Calculations on MgB2C3 [C2/c] with HSE06 yield a theoretical bandgap of 1.52 eV.
Calculations on Li₅NbO₄ [P1, triclinic] with r²SCAN yield a formation energy per atom of -2.12 eV per atom.
Calculations on MgB₂C₄ [C2/c, monoclinic] with r²SCAN yield a rigidity modulus of 107 GPa and a Young's modulus E of 263 GPa.
Calculations on Ir₂MoO₇ [P1̄, triclinic] with r2SCAN+rVV10 yield a theoretical density of 9.09 g/cm³, an energy relative to competing phases of 53 meV atom⁻¹, a cohesive energy of 5.49 eV per atom and a DOS at EF of 0.33 per eV per atom.
With r²SCAN, we obtain for a (101) slab of Cr₂AsP [Pmmn, orthorhombic] a work function Φ of 5.36 eV.
Calculations on Ag2HfGeO5 [P-1] with r²SCAN yield a total magnetic moment per atom of 0.00 μB per atom.
With r2SCAN+U, we obtain for Pt2CrTiO6 [Pm] a formation energy per atom of -1.76 eV per atom.
With r²SCAN, we obtain for TaV₂C₂ [C2/m, monoclinic] a formation energy per atom of -0.63 eV per atom.
With r²SCAN, we obtain for a (010) slab of LaFe₅P₃ [Cmcm, orthorhombic] a surface formation energy of 1.24 J m⁻².
With r²SCAN, we obtain for InGa₂AlO₆ [P2/m, monoclinic] a theoretical bandgap of 2.42 eV.
Calculations on the (100) surface of Sc6Ni8Ru8Si7 [Fm-3m] (no spin) with r²SCAN yield a surface formation energy of 2.22 J m⁻².
With r²SCAN, we obtain for PdVSe₄ [P6₃/mmc, hexagonal] (remark: the magnetic order is undecided) a largest site-resolved magnetic moment of 1.43 μ_B, a magnetisation μ0M of 0.00 T, a magnitude of the spin polarization at the Fermi level of 0.00 % and an energy of the lowest non-ferromagnetic order relative to the ferromagnetic state of -1 meV per magnetic atom.